Calculated properties

According to r²SCAN+rVV10, BrN2Sr4 (R-3m) has a quadrupole coupling size (Br) of 54.7 MHz and a highest NQR line (Br) of 27.3 MHz.
At the r²SCAN+rVV10 level, As4CaHfLa2 (P2/m) shows a quadrupole coupling size (Hf) of 743 MHz and a highest NQR line (Hf) of 159 MHz.
At the DFT (r2SCAN) level, ZrNbGe2Sb2 (P4mm) shows a quadrupole coupling size (Nb) of 45.9 MHz, a highest NQR line (Nb) of 7.64 MHz, a field gradient Vzz (Ge) of -15.2 ×10²¹ V/m², a field gradient's asymmetry (Ge) of 0.02, a quadrupole coupling size (Ge) of 71.8 MHz and a highest NQR line (Ge) of 12.0 MHz.
At the DFT (r2SCAN) level, ZrZnIn (P63/mmc) shows a quadrupole coupling size (Zn) of 7.38 MHz, a highest NQR line (Zn) of 2.21 MHz, a field gradient Vzz (In) of 7.19 ×10²¹ V/m², a field gradient's asymmetry (In) of 0.00, a quadrupole coupling size (In) of 134 MHz and a highest NQR line (In) of 22.4 MHz.
According to DFT (r2SCAN), Al2BaMg2 (I4/mmm) has a quadrupole coupling size (Mg) of 1.63 MHz, a highest NQR line (Mg) of 0.489 MHz, a field gradient Vzz (Al) of -0.31 ×10²¹ V/m², a field gradient's asymmetry (Al) of 0.00, a quadrupole coupling size (Al) of 1.11 MHz and a highest NQR line (Al) of 0.333 MHz.
At the DFT (r2SCAN) level, NiPdPtSn (P4/nmm) shows a quadrupole coupling size (Pd) of 74.8 MHz, a highest NQR line (Pd) of 22.4 MHz, a field gradient Vzz (Sn) of -1.32 ×10²¹ V/m² and a field gradient's asymmetry (Sn) of 0.00.
At the DFT (r2SCAN) level, AlNScTi2 (P4/mmm) shows a quadrupole coupling size (Ti) of 58.1 MHz, a highest NQR line (Ti) of 12.3 MHz, a field gradient Vzz (Al) of 0.32 ×10²¹ V/m², a field gradient's asymmetry (Al) of 0.00, a quadrupole coupling size (Al) of 1.13 MHz and a highest NQR line (Al) of 0.340 MHz.
At the r²SCAN+U level, AsIrNiO6 (P-31c) shows a quadrupole coupling size (As) of 20.6 MHz, a highest NQR line (As) of 10.3 MHz, a field gradient Vzz (O) of -10.4 ×10²¹ V/m², a field gradient's asymmetry (O) of 0.39, a quadrupole coupling size (O) of 6.43 MHz and a highest NQR line (O) of 1.87 MHz.
At the r²SCAN+U+rVV10 level, BeCrF6Sn (P1) shows a quadrupole coupling size (Cr) of 13.5 MHz, a highest NQR line (Cr) of 6.76 MHz, a field gradient Vzz (Sn) of -20.2 ×10²¹ V/m² and a field gradient's asymmetry (Sn) of 0.37.
According to DFT (r2SCAN), AlGa2Sc (P4/mmm) has a quadrupole coupling size (Ga) of 26.6 MHz, a highest NQR line (Ga) of 13.9 MHz, a field gradient Vzz (Al) of 2.07 ×10²¹ V/m², a field gradient's asymmetry (Al) of 0.00, a quadrupole coupling size (Al) of 7.33 MHz and a highest NQR line (Al) of 2.20 MHz.
At the DFT (r2SCAN) level, CuLi3N2Sr (I41md) shows a quadrupole coupling size (Cu) of 47.1 MHz and a highest NQR line (Cu) of 23.6 MHz.
According to DFT (r2SCAN), Pd2Au3In2 (C2/m) has a quadrupole coupling size (In) of 75.9 MHz and a highest NQR line (In) of 11.9 MHz.
According to DFT (r2SCAN), Ir2Sr2Zn (Immm) has a quadrupole coupling size (Zn) of 25.9 MHz and a highest NQR line (Zn) of 6.92 MHz.
According to DFT (r2SCAN), AsCa2PZn (Cmc21) has a quadrupole coupling size (As) of 78.7 MHz, a highest NQR line (As) of 40.1 MHz, a field gradient Vzz (P) of 4.99 ×10²¹ V/m² and a field gradient's asymmetry (P) of 0.68.
At the r²SCAN+rVV10 level, BiI6KSn (P312) shows a quadrupole coupling size (Bi) of 4.36 MHz, a highest NQR line (Bi) of 0.727 MHz, a field gradient Vzz (Sn) of 0.077 ×10²¹ V/m², a field gradient's asymmetry (Sn) of 0.00, a field gradient Vzz (I) of -31.4 ×10²¹ V/m² and a field gradient's asymmetry (I) of 0.78.
According to DFT (r2SCAN), TcZn2Zr3 (P4/mmm) has a quadrupole coupling size (Zn) of 1.82 MHz and a highest NQR line (Zn) of 0.545 MHz.